Relaxed structures from a DFT study of Al on Zn's site at the threading edge (a-type) dislocation in ZnO (P63mc)

They can include metastable forms and reference structures, such as a clean host or a free molecule. Learned potentials proposed many of the starting structures, and made any amorphous part.

The defect in the dipole's cell (AlO340Zn339, charge +1), relaxed in r2SCAN:
680
Lattice="27.3351 0 0 1.646 28.0585 -0.0001 0 0 10.4225" pbc="T T T"
Zn 19.76 11.297 0
Zn 21.305 14.119 0.012
Zn 18.25 14.239 0.013
Zn 19.793 16.999 0.01
Zn 22.82 16.973 0.024
Zn 16.832 17.326 0.028
Zn 13.834 17.547 0.001
Zn 18.553 20.177 0.011
Zn 24.038 20.173 0.015
Zn 15.543 20.352 0.024
Zn 12.434 20.479 0.001
Zn 21.312 22.697 0.038
Zn 17.779 22.927 0.032
Zn 24.822 22.922 0.017
Zn 14.358 23.138 0.004
Zn 19.61 25.519 0.003
Zn 22.977 25.51 0.003
Zn 21.287 19.69 0.134
O 11.961 8.835 1.949
O 3.342 8.892 1.938
O 9.111 9.207 1.935
O 6.175 9.278 1.92
O 1.605 11.711 1.943
O 4.557 12.011 1.932
O 10.734 11.956 1.941
O 7.665 12.118 1.94
O 27.336 14.536 1.947
O 2.997 14.787 1.944
O 6.088 14.926 1.947
O 19.81 17.055 1.943
O 25.739 17.356 1.95
O 16.271 0.239 1.984
O 19.644 0.166 1.986
O 23.024 0.198 1.982
O 26.462 0.339 1.977
O 12.849 0.423 1.982
O 2.584 0.524 1.976
O 9.417 0.623 1.983
O 6.017 0.659 1.981
O 17.971 2.915 1.975
O 21.333 2.89 1.974
O 24.716 2.947 1.972
O 14.591 3.023 1.975
O 0.811 3.09 1.97
O 11.163 3.225 1.979
O 4.27 3.299 1.977
O 7.715 3.451 1.992
O 19.672 5.639 1.968
O 23 5.646 1.966
O 16.344 5.706 1.968
O 26.352 5.73 1.963
O 12.983 5.85 1.968
O 2.42 5.901 1.962
O 9.544 6.124 1.978
O 5.891 6.216 1.979
O 21.323 8.448 1.962
O 18.144 8.494 1.962
O 24.505 8.503 1.957
O 15.01 8.631 1.958
O 27.643 8.655 1.951
O 19.764 11.313 1.964
O 22.861 11.317 1.958
O 16.697 11.454 1.961
O 25.932 11.462 1.951
O 13.683 11.671 1.954
O 21.302 14.148 1.966
O 18.269 14.27 1.973
O 24.345 14.259 1.952
O 15.275 14.511 1.962
O 12.286 14.748 1.954
O 9.222 14.911 1.951
O 22.784 17.03 1.967
O 16.861 17.346 1.991
O 1.419 17.583 1.953
O 13.855 17.56 1.966
O 4.509 17.723 1.953
O 10.785 17.708 1.96
O 7.651 17.764 1.956
O 21.284 19.961 1.964
O 18.552 20.167 1.956
O 24.043 20.184 1.968
O 15.55 20.355 1.984
O 27.053 20.361 1.958
O 2.852 20.485 1.957
O 9.256 20.548 1.962
O 12.438 20.478 1.967
O 6.047 20.55 1.959
O 21.292 22.718 2.037
O 17.802 22.901 2.015
O 24.801 22.9 2.001
O 14.367 23.121 1.986
O 28.251 23.102 1.976
O 4.304 23.234 1.97
O 11.002 23.245 1.975
O 7.657 23.282 1.97
O 19.607 25.51 1.999
O 22.975 25.498 1.998
O 16.181 25.69 1.99
O 26.422 25.653 1.985
O 2.542 25.838 1.976
O 12.75 25.893 1.982
O 5.964 25.968 1.975
O 9.355 25.986 1.978
Zn 16.256 2.128 2.594
Zn 19.646 2.052 2.595
Zn 23.038 2.085 2.593
Zn 26.465 2.225 2.59
Zn 12.831 2.315 2.592
Zn 2.586 2.412 2.59
Zn 9.391 2.522 2.592
Zn 6.022 2.554 2.592
Zn 17.992 4.79 2.593
Zn 21.338 4.765 2.593
Zn 24.695 4.824 2.59
Zn 14.632 4.9 2.59
Zn 0.755 4.965 2.586
Zn 11.213 5.102 2.591
Zn 4.209 5.175 2.591
Zn 7.707 5.357 2.595
Zn 19.721 7.503 2.598
Zn 22.932 7.51 2.596
Zn 16.533 7.564 2.597
Zn 26.123 7.586 2.591
Zn 1.914 7.717 2.585
Zn 13.41 7.68 2.592
Zn 4.916 7.915 2.583
Zn 10.384 7.855 2.59
Zn 18.183 10.343 2.603
Zn 21.316 10.298 2.602
Zn 24.448 10.354 2.596
Zn 15.109 10.483 2.596
Zn 27.528 10.507 2.587
Zn 3.198 10.74 2.576
Zn 12.095 10.686 2.584
Zn 9.15 11.04 2.598
Zn 6.137 11.101 2.591
Zn 19.747 13.148 2.609
Zn 22.868 13.155 2.602
Zn 16.68 13.297 2.603
Zn 25.943 13.308 2.588
Zn 13.683 13.524 2.591
Zn 1.598 13.564 2.58
Zn 4.587 13.848 2.588
Zn 10.695 13.796 2.594
Zn 7.649 13.952 2.597
Zn 21.292 15.966 2.627
Zn 18.231 16.098 2.623
Zn 24.39 16.092 2.593
Zn 15.26 16.359 2.605
Zn 27.341 16.389 2.586
Zn 3.014 16.635 2.59
Zn 12.261 16.596 2.599
Zn 6.092 16.773 2.595
Zn 9.197 16.757 2.598
Zn 19.84 18.86 2.63
Zn 22.759 18.857 2.59
Zn 16.976 19.2 2.624
Zn 25.628 19.204 2.598
Zn 1.329 19.439 2.589
Zn 13.943 19.413 2.606
Zn 4.467 19.58 2.59
Zn 7.649 19.622 2.593
Zn 10.822 19.564 2.597
Zn 19.504 21.855 2.573
Zn 23.101 21.87 2.568
Zn 16.025 22.182 2.59
Zn 26.579 22.181 2.576
Zn 2.643 22.342 2.582
Zn 12.65 22.335 2.591
Zn 5.991 22.415 2.587
Zn 9.318 22.413 2.59
Zn 21.29 24.62 2.611
Zn 17.85 24.788 2.604
Zn 24.74 24.778 2.598
Zn 14.413 25.001 2.597
Zn 28.197 24.977 2.591
Zn 4.284 25.11 2.59
Zn 11.027 25.12 2.595
Zn 7.662 25.157 2.593
Zn 19.588 27.409 2.6
Zn 22.987 27.395 2.599
Zn 26.424 27.542 2.594
Zn 16.162 27.585 2.596
Zn 2.545 27.722 2.591
Zn 12.732 27.783 2.594
Zn 5.975 27.853 2.591
Zn 9.353 27.871 2.595
Zn 7.619 8.37 2.766
O 1.905 7.718 4.547
O 4.894 7.913 4.536
O 10.388 7.853 4.548
O 3.203 10.741 4.543
O 9.127 10.983 4.548
O 6.156 11.055 4.537
O 1.609 13.557 4.55
O 4.603 13.829 4.546
O 22.792 18.821 4.537
O 16.258 2.139 4.585
O 19.646 2.062 4.585
O 23.036 2.1 4.582
O 26.462 2.247 4.578
O 12.833 2.33 4.584
O 2.585 2.433 4.58
O 9.397 2.523 4.588
O 6.02 2.556 4.586
O 17.995 4.802 4.575
O 21.336 4.779 4.574
O 24.691 4.84 4.571
O 14.636 4.913 4.575
O 0.75 4.984 4.569
O 11.215 5.116 4.58
O 4.215 5.193 4.578
O 7.718 5.319 4.596
O 19.72 7.511 4.566
O 22.927 7.519 4.564
O 16.536 7.568 4.563
O 26.116 7.591 4.557
O 13.414 7.681 4.556
O 7.601 8.053 4.602
O 18.18 10.345 4.567
O 21.314 10.303 4.566
O 24.448 10.355 4.56
O 15.104 10.478 4.562
O 27.532 10.5 4.552
O 12.088 10.682 4.553
O 19.742 13.15 4.571
O 22.866 13.156 4.564
O 16.673 13.293 4.569
O 25.953 13.299 4.553
O 13.675 13.517 4.561
O 10.681 13.773 4.556
O 7.649 13.928 4.551
O 21.283 15.968 4.588
O 18.231 16.096 4.589
O 24.398 16.077 4.552
O 15.267 16.356 4.574
O 27.344 16.38 4.557
O 3.022 16.623 4.556
O 12.258 16.583 4.567
O 9.196 16.744 4.562
O 6.096 16.761 4.558
O 19.842 18.838 4.57
O 17.001 19.203 4.602
O 25.622 19.201 4.569
O 1.327 19.428 4.564
O 13.957 19.402 4.582
O 4.468 19.573 4.564
O 7.651 19.616 4.567
O 10.827 19.555 4.571
O 19.463 21.864 4.64
O 23.115 21.876 4.617
O 16.015 22.18 4.599
O 26.584 22.185 4.586
O 2.642 22.346 4.576
O 12.651 22.335 4.585
O 5.991 22.42 4.574
O 9.32 22.416 4.577
O 21.288 24.587 4.627
O 17.847 24.791 4.608
O 24.737 24.786 4.599
O 14.415 25.01 4.591
O 28.193 24.994 4.584
O 4.282 25.124 4.579
O 11.029 25.13 4.584
O 7.662 25.168 4.58
O 19.589 27.408 4.599
O 22.985 27.397 4.597
O 16.163 27.598 4.591
O 26.422 27.56 4.586
O 2.543 27.745 4.581
O 12.735 27.795 4.587
O 5.973 27.867 4.582
O 9.354 27.882 4.585
Zn 5.949 6.271 5.136
Zn 19.645 0.187 5.207
Zn 23.026 0.221 5.202
Zn 16.27 0.26 5.204
Zn 12.844 0.449 5.199
Zn 26.466 0.369 5.197
Zn 2.587 0.552 5.195
Zn 9.414 0.637 5.197
Zn 6.014 0.672 5.196
Zn 17.97 2.932 5.198
Zn 21.334 2.908 5.198
Zn 14.588 3.042 5.194
Zn 24.718 2.968 5.193
Zn 0.816 3.115 5.188
Zn 11.158 3.245 5.19
Zn 4.277 3.326 5.186
Zn 7.712 3.436 5.19
Zn 19.671 5.644 5.193
Zn 16.338 5.71 5.187
Zn 23.002 5.653 5.19
Zn 26.361 5.736 5.179
Zn 2.442 5.909 5.16
Zn 12.967 5.854 5.172
Zn 9.508 6.144 5.15
Zn 21.323 8.439 5.199
Zn 18.143 8.483 5.199
Zn 24.506 8.494 5.194
Zn 15.008 8.617 5.195
Zn 27.642 8.641 5.188
Zn 11.965 8.824 5.189
Zn 3.327 8.888 5.181
Zn 6.175 9.24 5.19
Zn 9.083 9.155 5.204
Zn 19.76 11.294 5.211
Zn 22.868 11.299 5.207
Zn 16.686 11.434 5.206
Zn 25.944 11.444 5.196
Zn 1.611 11.699 5.186
Zn 13.672 11.655 5.195
Zn 10.715 11.928 5.192
Zn 4.568 11.99 5.185
Zn 7.662 12.098 5.198
Zn 21.306 14.112 5.219
Zn 18.252 14.235 5.214
Zn 24.37 14.231 5.203
Zn 15.252 14.493 5.204
Zn 27.356 14.521 5.189
Zn 12.264 14.728 5.201
Zn 3.013 14.772 5.191
Zn 6.092 14.915 5.197
Zn 9.212 14.898 5.201
Zn 19.794 17.014 5.245
Zn 22.827 16.988 5.204
Zn 16.833 17.339 5.21
Zn 25.763 17.345 5.199
Zn 13.834 17.545 5.214
Zn 1.434 17.573 5.198
Zn 4.515 17.718 5.201
Zn 10.774 17.7 5.207
Zn 7.649 17.761 5.203
Zn 18.562 20.175 5.234
Zn 24.063 20.181 5.202
Zn 15.535 20.363 5.215
Zn 27.07 20.366 5.204
Zn 2.857 20.49 5.203
Zn 12.429 20.481 5.211
Zn 6.047 20.556 5.203
Zn 9.253 20.553 5.206
Zn 21.303 22.698 5.228
Zn 17.778 22.927 5.211
Zn 24.818 22.922 5.214
Zn 14.354 23.143 5.212
Zn 28.257 23.125 5.202
Zn 4.304 23.253 5.2
Zn 7.655 23.298 5.201
Zn 10.997 23.261 5.204
Zn 19.609 25.525 5.218
Zn 22.98 25.513 5.215
Zn 16.17 25.719 5.209
Zn 26.428 25.682 5.205
Zn 2.545 25.866 5.2
Zn 12.743 25.916 5.203
Zn 5.964 25.988 5.198
Zn 9.352 26.005 5.201
Zn 21.345 19.702 5.361
O 3.342 8.893 7.15
O 9.111 9.207 7.147
O 6.175 9.278 7.131
O 4.556 12.011 7.144
O 16.274 0.229 7.196
O 19.642 0.157 7.197
O 23.021 0.192 7.194
O 26.462 0.34 7.188
O 12.852 0.419 7.194
O 2.584 0.525 7.187
O 9.418 0.623 7.195
O 6.017 0.659 7.192
O 17.971 2.912 7.187
O 21.332 2.887 7.186
O 24.714 2.945 7.183
O 14.593 3.02 7.187
O 0.811 3.09 7.182
O 11.165 3.224 7.191
O 4.27 3.299 7.188
O 7.715 3.451 7.203
O 19.672 5.638 7.18
O 22.999 5.646 7.178
O 16.344 5.706 7.179
O 26.351 5.73 7.175
O 12.984 5.849 7.179
O 2.419 5.901 7.173
O 9.545 6.123 7.19
O 5.891 6.216 7.191
O 21.322 8.449 7.173
O 18.145 8.495 7.174
O 24.502 8.506 7.169
O 15.012 8.634 7.17
O 27.643 8.655 7.162
O 11.962 8.834 7.161
O 19.764 11.32 7.175
O 22.856 11.325 7.171
O 16.702 11.461 7.173
O 25.931 11.46 7.162
O 1.604 11.712 7.155
O 13.684 11.67 7.165
O 10.735 11.956 7.153
O 7.666 12.118 7.152
O 21.287 14.171 7.175
O 18.283 14.29 7.177
O 24.343 14.252 7.162
O 15.278 14.508 7.174
O 27.332 14.538 7.159
O 12.289 14.749 7.166
O 2.995 14.788 7.155
O 6.088 14.926 7.158
O 9.223 14.911 7.162
O 22.791 17.011 7.153
O 19.794 17.215 7.238
O 16.851 17.334 7.18
O 25.732 17.362 7.167
O 1.416 17.585 7.163
O 13.855 17.563 7.18
O 4.507 17.723 7.164
O 10.785 17.709 7.171
O 7.651 17.764 7.167
O 21.247 19.75 7.24
O 18.623 20.024 7.247
O 24.019 20.189 7.164
O 15.56 20.358 7.184
O 27.053 20.367 7.168
O 2.851 20.485 7.169
O 6.047 20.55 7.171
O 9.256 20.548 7.174
O 12.438 20.481 7.177
O 21.297 22.658 7.238
O 17.803 22.859 7.211
O 24.815 22.905 7.203
O 14.364 23.12 7.197
O 28.257 23.106 7.185
O 4.306 23.235 7.18
O 11.001 23.246 7.186
O 7.657 23.283 7.181
O 19.609 25.484 7.215
O 22.973 25.482 7.211
O 16.184 25.678 7.202
O 26.425 25.655 7.195
O 2.544 25.84 7.187
O 12.749 25.892 7.193
O 5.964 25.968 7.186
O 9.355 25.987 7.189
Zn 19.645 2.045 7.806
Zn 16.257 2.122 7.805
Zn 23.036 2.081 7.805
Zn 26.465 2.225 7.802
Zn 12.833 2.312 7.803
Zn 2.586 2.413 7.801
Zn 9.391 2.522 7.804
Zn 6.022 2.555 7.803
Zn 17.992 4.788 7.804
Zn 21.337 4.763 7.804
Zn 24.694 4.823 7.801
Zn 14.633 4.898 7.802
Zn 0.754 4.965 7.797
Zn 11.214 5.101 7.803
Zn 4.209 5.175 7.802
Zn 7.708 5.357 7.806
Zn 19.721 7.502 7.809
Zn 22.931 7.51 7.807
Zn 16.534 7.564 7.808
Zn 26.122 7.587 7.802
Zn 1.914 7.717 7.797
Zn 13.412 7.681 7.803
Zn 4.916 7.916 7.794
Zn 10.384 7.854 7.801
Zn 18.185 10.345 7.815
Zn 21.314 10.299 7.814
Zn 24.443 10.358 7.807
Zn 15.113 10.486 7.807
Zn 27.528 10.506 7.799
Zn 3.197 10.741 7.787
Zn 12.097 10.685 7.796
Zn 9.151 11.04 7.809
Zn 6.137 11.101 7.802
Zn 19.746 13.152 7.826
Zn 22.855 13.165 7.812
Zn 16.691 13.305 7.812
Zn 25.943 13.304 7.8
Zn 13.685 13.521 7.802
Zn 1.595 13.565 7.791
Zn 4.586 13.849 7.799
Zn 10.697 13.796 7.805
Zn 7.649 13.953 7.809
Zn 21.293 15.984 7.823
Zn 18.214 16.105 7.829
Zn 24.394 16.08 7.804
Zn 15.252 16.353 7.817
Zn 27.338 16.391 7.798
Zn 3.012 16.636 7.801
Zn 12.26 16.597 7.81
Zn 6.091 16.773 7.806
Zn 9.197 16.758 7.809
Zn 22.846 18.809 7.838
Al 19.853 18.895 7.823
Zn 16.919 19.168 7.844
Zn 25.63 19.217 7.803
Zn 1.328 19.44 7.802
Zn 13.941 19.419 7.814
Zn 4.467 19.58 7.802
Zn 7.649 19.622 7.805
Zn 10.822 19.565 7.808
Zn 19.479 21.912 7.807
Zn 23.148 21.896 7.799
Zn 16.007 22.183 7.812
Zn 26.591 22.189 7.791
Zn 2.646 22.343 7.794
Zn 12.646 22.338 7.804
Zn 5.992 22.416 7.799
Zn 9.317 22.413 7.802
Zn 21.295 24.587 7.816
Zn 17.846 24.767 7.81
Zn 24.747 24.782 7.812
Zn 14.41 25 7.81
Zn 28.2 24.979 7.803
Zn 4.285 25.11 7.801
Zn 11.026 25.121 7.807
Zn 7.662 25.157 7.804
Zn 19.589 27.392 7.811
Zn 22.984 27.385 7.81
Zn 26.425 27.543 7.806
Zn 16.164 27.577 7.807
Zn 2.546 27.724 7.802
Zn 12.733 27.783 7.806
Zn 5.975 27.854 7.802
Zn 9.353 27.871 7.807
Zn 7.619 8.371 7.977
O 19.835 18.827 9.597
O 4.893 7.913 9.747
O 6.155 11.055 9.748
O 16.258 2.138 9.795
O 19.646 2.06 9.795
O 23.036 2.099 9.793
O 26.462 2.247 9.789
O 12.834 2.329 9.795
O 2.585 2.433 9.791
O 9.397 2.522 9.8
O 6.02 2.556 9.798
O 17.995 4.802 9.786
O 21.336 4.778 9.785
O 24.69 4.84 9.782
O 14.637 4.912 9.786
O 0.75 4.984 9.781
O 11.215 5.116 9.791
O 4.215 5.193 9.79
O 7.718 5.318 9.807
O 19.72 7.511 9.777
O 22.927 7.519 9.775
O 16.537 7.568 9.774
O 26.116 7.592 9.767
O 1.905 7.719 9.759
O 13.415 7.681 9.767
O 10.388 7.853 9.76
O 7.6 8.053 9.813
O 18.181 10.347 9.778
O 21.313 10.305 9.777
O 24.446 10.357 9.771
O 15.105 10.479 9.773
O 27.531 10.501 9.764
O 3.202 10.742 9.754
O 12.088 10.682 9.764
O 9.127 10.983 9.759
O 19.74 13.156 9.785
O 22.863 13.159 9.773
O 16.675 13.295 9.776
O 25.951 13.3 9.765
O 13.675 13.516 9.772
O 1.607 13.558 9.76
O 4.602 13.829 9.758
O 10.681 13.773 9.766
O 7.648 13.928 9.762
O 21.291 15.966 9.769
O 18.219 16.093 9.781
O 24.39 16.08 9.764
O 15.267 16.356 9.787
O 27.339 16.383 9.767
O 3.019 16.624 9.767
O 12.258 16.583 9.777
O 9.196 16.745 9.773
O 6.095 16.761 9.769
O 22.767 18.808 9.774
O 17 19.182 9.807
O 25.601 19.206 9.771
O 1.317 19.429 9.776
O 13.963 19.404 9.788
O 4.464 19.573 9.776
O 7.651 19.617 9.778
O 10.83 19.556 9.782
O 19.469 21.866 9.829
O 23.127 21.884 9.829
O 16.022 22.17 9.815
O 26.585 22.185 9.798
O 2.642 22.345 9.788
O 12.653 22.334 9.796
O 5.991 22.419 9.786
O 9.321 22.416 9.789
O 21.289 24.58 9.827
O 17.849 24.781 9.81
O 24.738 24.785 9.81
O 14.417 25.005 9.803
O 28.194 24.993 9.796
O 4.282 25.124 9.791
O 11.03 25.129 9.795
O 7.663 25.168 9.791
O 19.589 27.404 9.807
O 22.984 27.395 9.806
O 16.164 27.594 9.801
O 26.422 27.56 9.797
O 2.543 27.744 9.793
O 12.736 27.793 9.798
O 5.973 27.867 9.793
O 9.354 27.881 9.796
Zn 5.949 6.272 10.347
Zn 19.644 0.185 10.418
Zn 23.025 0.22 10.413
Zn 16.271 0.258 10.414
Zn 12.846 0.447 10.41
Zn 26.466 0.369 10.408
Zn 2.587 0.552 10.406
Zn 9.415 0.636 10.409
Zn 6.015 0.672 10.407
Zn 17.97 2.932 10.409
Zn 21.334 2.908 10.409
Zn 14.589 3.041 10.404
Zn 24.718 2.968 10.404
Zn 0.816 3.115 10.399
Zn 11.158 3.245 10.401
Zn 4.277 3.326 10.397
Zn 7.713 3.435 10.402
Zn 19.671 5.645 10.403
Zn 16.338 5.71 10.398
Zn 23.002 5.653 10.401
Zn 26.36 5.737 10.39
Zn 2.442 5.909 10.371
Zn 12.968 5.853 10.382
Zn 9.508 6.144 10.362
Zn 21.323 8.441 10.41
Zn 18.143 8.484 10.41
Zn 24.505 8.495 10.405
Zn 15.009 8.618 10.405
Zn 27.641 8.642 10.399
Zn 11.965 8.824 10.4
Zn 3.326 8.889 10.392
Zn 6.175 9.24 10.402
Zn 9.083 9.155 10.415
Zn 22.867 11.302 10.417
Zn 16.686 11.436 10.416
Zn 25.943 11.445 10.408
Zn 1.61 11.7 10.397
Zn 13.672 11.655 10.407
Zn 10.715 11.928 10.403
Zn 4.568 11.991 10.396
Zn 7.662 12.099 10.409
Zn 24.367 14.232 10.416
Zn 15.252 14.491 10.416
Zn 27.354 14.523 10.4
Zn 12.264 14.729 10.412
Zn 3.012 14.772 10.402
Zn 6.091 14.915 10.408
Zn 9.212 14.899 10.412
Zn 25.757 17.351 10.405
Zn 1.431 17.573 10.411
Zn 4.513 17.718 10.412
Zn 10.774 17.701 10.419
Zn 7.648 17.761 10.415
Zn 27.055 20.361 10.419
Zn 2.851 20.488 10.414
Zn 6.045 20.555 10.414
Zn 9.254 20.552 10.417
Zn 28.257 23.123 10.417
Zn 4.304 23.252 10.412
Zn 7.655 23.297 10.412
Zn 10.999 23.26 10.417
Zn 16.175 25.715 10.421
Zn 26.429 25.682 10.418
Zn 2.545 25.866 10.411
Zn 12.745 25.913 10.415
Zn 5.964 25.988 10.41
Zn 9.353 26.004 10.412
